We ran LDA on a (10-10) slab of MgZn2-type Tc2Sc (4.5 Å thick) (remark: doubtful: it includes the strain energy of another functional's geometry) and found that its surface energy σ is 2.73 J m⁻².
When tetragonal Al5Cu4Ni (P4/mmm, No. 123) is calculated with HSE06 (remark: doubtful: it includes the strain energy of another functional's geometry), the enthalpy of formation is -0.29 eV atom⁻¹.
We ran r²SCAN on As-site S (S_As) (site 2 of 2) in tetragonal In8N3As5 (I-4m2, No. 119) (site fraction 1/10) and found that its mean density of states in a window of roughly ±0.4 eV centred on EF is 0.088 states/eV per atom.
We ran PBEsol on tetragonal Al3CoRu2 (P4/nmm, No. 129) and found that its mean density of states in a window of roughly ±0.4 eV centred on EF is 0.684 states/eV per atom, its shear modulus (VRH average) is 115.4 GPa, its aggregate Young's modulus Y (VRH) is 292.4 GPa, its C11 is 375.5 GPa, its C12 is 105.2 GPa and its C13 is 145.8 GPa.